First-principles data

crystal, symmetry, method, remark, result
monoclinic CuTcBr6, C2/m, DFT-HSE06, -, calculated E_g^dir 1.45 eV
Li2CoRh2O6, C2/m, DFT-HSE06, -, calculated E_g^dir 1.74 eV
monoclinic C4H16Cd2O15S, C2/c, r2SCAN+rVV10, -, calculated E_g^dir 5.19 eV
cubic Cd4Be3Si3O12Te, P-43n, DFT-r2SCAN, -, calculated E_g^dir 3.47 eV; calculated E_g^SOC 3.36 eV
hexagonal Ba3AsP2, P-62m, DFT-HSE06, -, calculated E_g^dir 1.28 eV; calculated E_g^SOC 1.23 eV
Sr2YGaS5, Cmc21, DFT-HSE06, -, calculated E_g^dir 2.85 eV; calculated E_g^SOC 2.84 eV
orthorhombic RbCeZnSe3, Cmcm, DFT-HSE06, -, calculated E_g^dir 3.06 eV
triclinic Tb6NiBr10, P-1, DFT-HSE06, 4f levels left out, calculated E_g^dir 0.88 eV
C9H3BrOS2, P-1, DFT-HSE06, -, calculated E_g^dir 2.75 eV; calculated E_g^SOC 2.72 eV
cubic Cs2TlFeF6, Fm-3m, GW (G0W0 from r2SCAN), -, calculated E_g^dir 5.24 eV; quasiparticle renormalization factor Z at the VBM 0.79; QP renormalization factor Z_CBM 0.68
KCrF6, R-3, r2SCAN+U, -, calculated E_g^dir 0.83 eV
monoclinic Li2SrNpF8, C2, DFT-HSE06, -, calculated E_g^dir 4.06 eV
rhombohedral Zn2FeV3O8, R-3m, DFT-HSE06, -, calculated E_g^dir 2.34 eV
triclinic Rb7Cu3O8, P1, DFT-HSE06, -, calculated E_g^dir 2.67 eV; calculated E_g^SOC 2.62 eV
trigonal CdIr2O6, P-31m, DFT-HSE06, -, calculated E_g^dir 1.35 eV
Rb2AgLuCl6, Fm-3m, DFT-HSE06, -, calculated E_g^dir 5.68 eV; calculated E_g^SOC 5.07 eV
Ba2SiS8O28, P21/c, DFT-HSE06, -, calculated E_g^dir 7.14 eV; calculated E_g^SOC 7.14 eV
triclinic C18H16N2O6, P-1, DFT-HSE06, -, calculated E_g^dir 3.27 eV; calculated E_g^SOC 3.27 eV
trigonal NaSrYBr6, P-31c, r2SCAN+rVV10, -, calculated E_g^dir 4.63 eV
tetragonal potassium zinc pyrophosphate, P42/mnm, DFT-r2SCAN, -, calculated E_g^dir 4.99 eV
KAlBr4, Pnna, DFT-HSE06, -, calculated E_g^dir 5.42 eV; calculated E_g^SOC 5.38 eV
tetragonal Cs2(N3)I, P4/mbm, DFT-HSE06, -, calculated E_g^dir 5.36 eV; calculated E_g^SOC 5.04 eV; calculated minimum vertical band gap in the presence of SOC 5.04 eV
monoclinic FrKMnCl4, P21/m, DFT-HSE06, -, calculated E_g^dir 5.20 eV; calculated E_g^SOC 5.20 eV
TlMgUBr6, P-31c, DFT-HSE06, -, calculated E_g^dir 2.93 eV
monoclinic Na3InPa2Te6, C2/m, DFT-HSE06, -, calculated E_g^dir 0.93 eV
triclinic C24H19NO5S, P1, DFT-HSE06, -, calculated E_g^dir 3.77 eV; calculated E_g^SOC 3.67 eV
triclinic FeV(PO4)2, P1, DFT-HSE06, -, calculated E_g^dir 1.75 eV
monoclinic FrHBrCl, Pm, DFT-HSE06, -, calculated E_g^dir 5.51 eV; calculated E_g^SOC 5.32 eV; calculated minimum vertical band gap in the presence of SOC 5.32 eV
monoclinic RbPaI6, C2/m, DFT-HSE06, -, calculated E_g^dir 2.35 eV; calculated E_g^SOC 2.15 eV; calculated minimum vertical band gap in the presence of SOC 2.15 eV
trigonal Ca3TeS2, P-3m1, DFT-HSE06, -, calculated E_g^dir 2.94 eV; calculated E_g^SOC 1.73 eV; calculated minimum vertical band gap in the presence of SOC 2.89 eV
La2CuCoO6, R-3, DFT-HSE06, -, calculated E_g^dir 2.11 eV
trigonal RbLiPbCl6, P312, DFT-HSE06, -, calculated E_g^dir 2.94 eV; calculated E_g^SOC 2.91 eV; calculated minimum vertical band gap in the presence of SOC 2.92 eV